DFT results

With DSH, we obtain for potassium hexafluorotantalate(V) [R-3, #148] a computed lowest direct bandgap of 13.98 eV.
With HSEsol+SOC, we obtain for InAl4BAs6 [P3m1] (remark: doubtful: the gap is so narrow that the bands may be crossed or inverted) a computed lowest direct bandgap of 0.057 eV.